Simulation summary

[r²SCAN] ZrRuNb2N4 in P-6m2: density of states within about 0.2 eV of the Fermi energy = 0.460 states/eV per atom
[GGA-PBE] LaAl2Ge2 in P-3m1: density of states within about 0.2 eV of the Fermi energy = 0.367 states/eV per atom